DFT results

Task: estimate the DD-r2SCANH with spin-orbit coupling result for Sr4Ti4Ge5O22 (space group P21/c).
Answer: calculated band-gap energy 5.02 eV